DFT results

PBE run on ytterbium monoselenide (No. 225), at the lattice parameters of YbS finished: mean electronic relative permittivity = 6.358, long-wavelength refractive index (mean over directions) = 2.522, birefringence (extraordinary less ordinary index) = 0.000
PBEsol run on Ga2AlPAs2 (No. 156) (remark: doubtful) finished: mean electronic relative permittivity = 12.38
PBE run on magnesium phosphide (No. 224) (remark: doubtful) finished: mean electronic relative permittivity = 8.131, long-wavelength refractive index (mean over directions) = 2.852
PBE+D3(BJ) run on KO3Cl phase II (R3m) finished: mean electronic relative permittivity = 2.448, long-wavelength refractive index (mean over directions) = 1.565, birefringence (extraordinary less ordinary index) = -0.124; vs expt.: KO3Cl (P21/m): size of the birefringence = 0.115 (at 589 nm); KO3Cl (monoclinic, P21/m): refractive index = 1.409 (at 589 nm, lower of two listed indices)
PBEsol run on rutile (titanium dioxide), [100]–[001] shear strain: +4.5% finished: mean electronic relative permittivity = 7.985, long-wavelength refractive index (mean over directions) = 2.826; vs expt.: unstrained TiO2 (rutile, P42/mnm): electronic permittivity = 7.37 (weighted mean over directions), refractive index = 2.903 (at 589 nm, higher of two principal indices)
r²SCAN+D3(BJ) run on ordered MoS1.25Se0.75 (No. 156), +1% isotropic strain within the (0001) plane (remark: doubtful) finished: mean electronic relative permittivity = 12.60, long-wavelength refractive index (mean over directions) = 3.550
PBEsol run on ordered Mg0.5Cd0.5Te (No. 160), +1.5% (0001) biaxial strain, out-of-plane dimension fixed (remark: doubtful) finished: mean electronic relative permittivity = 7.102, long-wavelength refractive index (mean over directions) = 2.665
LDA run on AlBN2 (No. 26) finished: mean electronic relative permittivity = 4.788, long-wavelength refractive index (mean over directions) = 2.188
PBE run on hexagonal lanthanum oxide (No. 164), -2% isotropic strain within the (0001) plane finished: mean electronic relative permittivity = 4.773; vs expt.: unstrained La2O3 (P-3m1): electronic permittivity = 4 (refractive index squared)
PBEsol run on wurtzite cadmium sulfide, -2% uniaxial deformation along [11-20] (remark: doubtful) finished: mean electronic relative permittivity = 6.294, long-wavelength refractive index (mean over directions) = 2.509; vs expt.: unstrained CdS (wurtzite, P63mc): electronic permittivity = 5.31, refractive index = 2.529
PBE+D3(BJ) run on SiPBr (No. 46) (remark: doubtful) finished: mean electronic relative permittivity = 6.475, long-wavelength refractive index (mean over directions) = 2.545
PBE+D3(BJ) run on zinc oxide (remark: doubtful) finished: mean electronic relative permittivity = 5.274; vs expt.: electronic permittivity = 3.7 (optical frequencies)